## amorphous InGaZnO4 of low density (5.24 g/cm³), O atom (bonded to 3 In; 3.98 Å from the defect) at interstitial H (charge +1; as a hydroxyl; nearest metals Zn at 2.6 Å, Zn at 2.6 Å, In at 2.8 Å, In at 2.9 Å and Ga at 3.2 Å)
HSE06 on r²SCAN geometries results
remark: such values missed their lab check; a learned potential made the glass
C_Q(¹⁷O): 6.14 MHz

## Si(100)-(2×1):Cl with one Cl on each dimer atom, etch step (*Ge)SiCl3 + Cl2(g) → *GeCl + SiCl4(g) (Cl2 breaking the last Si-Ge back bond; once the site has reacted with 2 Cl2; Ge in place of three of the site's Si neighbours), 1.18 nm² surface cell
r²SCAN+rVV10 results
remark: includes the strain of a crowded layer
ZPE correction to the reaction energy (separated reactants → separated products): 0.03 eV

## cubic CSi (F-43m, No. 216), Hf_Si at the (111) CTB, rotational twin, charge state 0
r2SCAN results
Q_Bader(Hf), site nearest the fault plane: 2.08 e
nearest-neighbour distance of Hf at the site closest to the fault plane: 2.089 Å
hafnium Bader net charge away from the fault (bulk-like site): 2.07 e
Hf nearest-neighbour distance far from the fault plane: 2.088 Å
relaxation volume far from the fault: 10.2 Å3

## gas-phase reaction e + ClO2F → ClO2 + F⁺ + 2e
ωB97M-V//ωB97X-D3(BJ) results
remark: not checked against measurements
thermodynamic energy threshold E_thr at 0 K: 19.56 eV